Cd3Se2S (Cmc21), start: HSE06; derived from G0W0 from HSE06; widening of HSE06's gap by G0W0 0.49 eV
ZnBeTe$_{2}$ (P$\bar{4}$m2, no. 115); derived from G0W0 from HSE06; widening of HSE06's gap by G0W0 0.61 eV
Ho$_{2}$O$_{2}$Te (I4/mmm, no. 139); derived from G0W0 from HSE06 (remark: 4f levels left out); widening of HSE06's gap by G0W0 0.73 eV
Ga$_{2}$Si$_{2}$O$_{7}$ (P2$_{1}$/c, no. 14); derived from G0W0 from HSE06; widening of HSE06's gap by G0W0 1.77 eV
HgCd$_{2}$Se$_{2}$S (Cmc2$_{1}$, no. 36); derived from G0W0 from HSE06; widening of HSE06's gap by G0W0 0.35 eV
Mg$_{2}$ZnAs$_{2}$ (P3m1, no. 156); derived from G0W0 from HSE06; widening of HSE06's gap by G0W0 0.37 eV
SnWO$_{4}$ (Pnna, no. 52); derived from G0W0 from HSE06; widening of HSE06's gap by G0W0 0.66 eV
β-Ga$_{2}$O$_{3}$ (C2/m, no. 12); derived from G0W0 from HSE06; widening of HSE06's gap by G0W0 1.23 eV
Na2Sn2O3 (I213); derived from G0W0 from HSE06; widening of HSE06's gap by G0W0 0.59 eV